DFT results

monoclinic Mg2P2Se6 (C2/m) | r²SCAN+rVV10 shifted to the HSE06 gap | static refractive index n(0): 2.50 | optical dielectric constant: 6.27 | refractive index at a wavelength of 589 nm: 2.66 | optical anisotropy Δn in the long-wavelength limit: 0.351 | refractive-index anisotropy at 589 nm: 0.427 | ν_d: 13
orthorhombic Na2LiCdBr5 (Cmc21) | r²SCAN+rVV10 shifted to the HSE06 gap | static refractive index n(0): 1.82 | optical dielectric constant: 3.32 | refractive index at a wavelength of 589 nm: 1.86 | optical anisotropy Δn in the long-wavelength limit: 0.017 | refractive-index anisotropy at 589 nm: 0.018 | ν_d: 28
monoclinic KBiIF3 (C2/m) | r²SCAN shifted to the HSE06 gap+SOC | static refractive index n(0): 1.98 | optical dielectric constant: 3.92 | refractive index at a wavelength of 589 nm: 2.09 | optical anisotropy Δn in the long-wavelength limit: 0.123 | refractive-index anisotropy at 589 nm: 0.181 | ν_d: 10
monoclinic C8H10O8 (P21/c) | r²SCAN+rVV10 shifted to the HSE06 gap | static refractive index n(0): 1.77 | optical dielectric constant: 3.12 | refractive index at a wavelength of 589 nm: 1.85 | optical anisotropy Δn in the long-wavelength limit: 0.449 | refractive-index anisotropy at 589 nm: 0.589 | ν_d: 8.4